Simulation summary

crystal & space group & method & net spin moment [μB per atom] \\
\hline
NaNi$_3$F$_7$ & Imma & PBE+U & 0.0 \\
MnCoNi6 & P4/mmm & AM05 & 1.1 \\